DFT results

Within LAK, Hf3Ir2PdGaAl2 (Amm2) is found to have a ΔEf of -0.95 eV/atom.
Within WC, Pb2Mn2Ba (I4/mmm, no. 139) is found to have a D(E) averaged from about 0.2 eV below to about 0.2 eV above EF of 0.412 states/eV per atom and a largest on-site spin moment of 3.656 Bohr magnetons.
Within r2SCAN, Al5Ti4Cu (P4/mmm, no. 123) is found to have a unit-cell parameter a of 2.831 angstrom, a lattice parameter c of 19.24 angstrom, a calculated density of 4.197 g/cc, a mean nearest-neighbor separation of 2.745 angstrom, a smallest first-neighbour distance of aluminum of 2.566 angstrom and a maximum first-shell bond length around aluminum of 2.850 angstrom.
Within WC, Cu2SiTe3 (Cm, no. 8) (remark: doubtful: it includes the strain energy of another functional's geometry) is found to have a ΔEf of 0.14 eV/atom.
RuPdSi2 (P4mm, no. 99) was studied in PBEsol, where its D(E) averaged from about 0.2 eV below to about 0.2 eV above EF equals 0.554 states/eV per atom, its Fermi velocity averaged over the Fermi surface equals 2.543 10⁵ m/s, its elastic tensor component C11 equals 217.9 GPa, its elastic tensor component C12 equals 230.7 GPa, its elastic tensor component C13 equals 162.8 GPa and its elastic tensor component C33 equals 290.0 GPa.
PbH3F (Pnma, no. 62) was studied in HSE12s, where its computed direct band gap equals 5.812 eV.
Ti6Co5 (Immm, no. 71) was studied in PBEsol, where its bulk modulus B equals 172 GPa.
Nb2S2SeTe (Pm, no. 6) was studied in HSE12s, where its computed bandgap energy equals 0.00 eV.